Calculated properties

crystal  space group  system  method  remark  result
(110)-oriented Pt3Co2 surface  I4/mmm  thickness t = 7.6 Å  HSE  -  work function 4.9 eV
(010)-oriented BiMnCuSe3 surface  P2_1/m  thickness t = 7.8 Å  HISS  not the ground state; doubtful: it includes the strain energy of another functional's geometry  γ_surf 0.1 J/m2
Cd5HgS2Se4  P3  Sb substituting for S (next to 3 Cd and 1 Hg), 16.7% Sb  r²SCAN  -  lattice parameter a 7.444 angstrom; unit cell dimension c 7.064 angstrom; mean dopant-site bond length (CN = 4) 2.753 angstrom; change in average atomic volume 1.731 %
GaInSe2  C2/m  sheet, 2 monolayers  rev-vdW-DF2  -  CBM effective mass 0.14 m0